According to GGA-PBEsol, ZrTa2Fe3 [P4/mmm] (spins ferromagnetic) has an E_f of -0.20 eV per atom. According to GGA-PBEsol, orthorhombic beryllium silicon nitride (ε_biax = -1.5% in the (010) plane) has a calculated band gap of 4.92 eV. At the GGA-PBEsol level, tetragonal V5RhIn2 [No. 115] shows a power reflection coefficient at 589 nm of 60.73 % and a refractive index at a wavelength of 193 nm of 1.133. At the PET-OMat-S (machine-learned potential) level, monoclinic Cu2Ag [No. 12] shows a compression modulus of 119 GPa.